* Ti4Ta4C7N [C2/m, no. 12], close dopant pair: r2SCAN+SOC (remark: doubtful: it includes the strain energy of another functional's geometry) interaction energy of the pair (negative for attraction) 0.118 eV
* Hf2Ge(101) surface [I4/mcm, no. 140], 10.2-Å-thick slab: PBEsol surface energy 2.20 J/m²
* FrSnTe3 [P-1, no. 2]: PBEsol (remark: doubtful: it relaxed to a cell whose proportions differ from the given one's by over 8%) hole mass (harmonic mean over directions) 0.794 m_e, shear modulus (Hill average) 4.68 GPa, Young's modulus (Hill average) 12.27 GPa, Poisson's ratio (Hill average) 0.312, longitudinal speed of sound in a polycrystal 1.724 km/s
* Ti5Cr3N8 [P4mm]: r2SCAN formation energy -1.51 eV per atom
* Au2GaSn2(010) surface [Cmc2_1, no. 36], 6.5-Å-thick slab: LDA (remark: doubtful: the k-mesh, or the interpolation on it, may be too coarse) work function 4.27 eV
* Ti3FeIr2(110) surface [P4/mmm, no. 123], 4.1-Å-thick slab: HSE06 (remark: doubtful: it includes the strain energy of another functional's geometry) surface energy 1.94 J/m²
* Ti3NbGe5Si3 [P2], neutral Ti vacancy (next to 5 Ge, 2 Nb, 5 Si and 2 Ti), 36-atom cell, from the pure elements: MACE-MPA-0 (machine-learned potential) formation energy 3.12 eV
* BaCdCu4O6 [C2/m, no. 12]: r2SCAN (remark: doubtful: the cell and its end members may not have kept one structure) energy of mixing from BaCu2O3 and CdCu2O3 in the Cmmm structure 39.88 meV/atom
* La3Au2Ag3 [P-62m]: HSE06 computed band gap 0.00 eV
* Ag [Fm-3m], (311) surface, 8.6 Å film: PBEsol density of states within about 0.2 eV of the Fermi level 0.316 states/eV per atom
* W2Ga2Al7, film with its surfaces parallel to the (010) planes, about 12 Å thick, orientation given in the ordered crystal's axes, with lead in place of the outermost gallium: r2SCAN density of states within about 0.2 eV of the Fermi level 0.421 states/eV per atom
* Mg10Ag12CdPb [C2/m]: PBEsol (remark: doubtful) energy of mixing from Mg5Ag6Pb and Mg5Ag6Cd in the Immm structure 0.721 meV/atom
* CdI2-type HfS2, Sr incorporated on the Hf sublattice, sublattice concentration 1/9: rVV10 computed widest gap near the Fermi level 1.131 eV, computed gap between filled and empty levels 0.000 eV; vs experiment: undoped HfS2 (P-3m1): band gap 1.9 eV
* ErRu2Si2 [I4/mmm], (100) surface, 6.2 Å film: PBEsol magnetic moment 0.51 μB per atom
* PtTa2Te6 [C2/m, no. 12]: r2SCAN+rVV10 density of states within about 0.4 eV of the Fermi level 0.250 states/eV per atom
* Ca2CdAsSb [Cmc21], (100) surface, 4.4 Å film: PBEsol computed band gap 0.33 eV
* NbVO5(100) surface [P4/nmm, no. 129], 6.8-Å-thick slab: r2SCAN ionization energy 8.05 eV
* NbAl8 [C2/m, no. 12], middle pair: PBEsol density of states within about 0.4 eV of the Fermi level 0.431 states/eV per atom
* chalcopyrite ZnSnAs2 [I-42d, no. 122], Ga incorporated on the Zn sublattice, sublattice concentration 1/8: r2SCAN (remark: doubtful) substitution energy 0.56 eV
* Mg4Ag3Sn(11-20) surface [R-3m, no. 166], 4.7-Å-thick slab: PBEsol work function 3.94 eV
* Ir4Ni(100) surface [I4/m, no. 87], 8.9-Å-thick slab: r2SCAN surface energy 3.37 J/m²
* Sc2Hf3ZrZn6 [I4mm, no. 107]: HSE12s density of states within about 0.4 eV of the Fermi level 0.512 states/eV per atom, energy of mixing from ScZr2Zn3 and ScHf2Zn3 in the P4/mmm structure -0.647 meV/atom
* Ta3NbPt8 [Immm, no. 71]: HSE06 density of states within about 0.4 eV of the Fermi level 0.304 states/eV per atom
* Al3PSb2 [Pm, no. 6], neutral O at an interstitial site, 48-atom simulation cell, with respect to the elemental phases: optB86b-vdW (remark: doubtful: it includes the strain energy of another functional's geometry) formation energy -2.74 eV
* BaSrCa2Sb2O [I4mm, no. 107], N incorporated on the O sublattice, sublattice concentration 1/5: HSE06 computed widest gap near the Fermi level 1.183 eV, computed gap between filled and empty levels 0.000 eV
* Li6AsSb [P-6m2], neutral F interstitial, 24-atom cell, from the pure elements: AM05 (remark: doubtful: it includes the strain energy of another functional's geometry) formation energy -4.14 eV
* WAlO4 [C2/m], Hf substituting for Al, 1 in 6: HSE06 (remark: doubtful: the cell's symmetry or starting geometry may have kept it from a lower structure) computed widest gap near the Fermi level 0.708 eV, computed gap between filled and empty levels 0.000 eV, net spin moment of the cell 3 μB, largest spin moment on one atom 0.539 μB
* AlB2-type TiB2, Cl incorporated on the B sublattice, sublattice concentration 1/16: TPSS density of states within about 0.4 eV of the Fermi level 0.355 states/eV per atom
* CsRbNa2S2 [P4mm, no. 99], neutral Na vacancy, 48-atom simulation cell, with respect to the elemental phases: HSE06 (remark: doubtful: it includes the strain energy of another functional's geometry) formation energy 3.20 eV
* Mg2Cd3S2Se3(010) surface [Cm, no. 8], 6.3-Å-thick slab: PBEsol surface energy 0.47 J/m²
* RbKNa2Se2 [P4mm, no. 99]: PBEsol (remark: doubtful) hole mass (harmonic mean over directions) 1.190 m_e
* MnGeTe3 [R-3, no. 148], free-standing 2D crystal, 1-layer: mBEEF work function 5.24 eV